Computed values

formula; case; method; remark; ground-state partial charge on W from Bader analysis [e]; Bader charge on core-ionised W, counting the hole's positive charge [e]; max–min spread in initial-state W 4f7/2 chemical shifts among like atoms [eV]
bare W(110); "surface W atom (bonded to 10 W, and to Al of the adsorbate; level with the adsorbate-free surface's top heavy atom; one of 2 alike) beside reacted AlMe2(OiPr) (split into C4H10AlO (on W) and CH3 (on W)), coverage 0.88 per nm²"; r²SCAN on r²SCAN+rVV10 geometries; other products may be lower; -0.37; -1.01; 0.08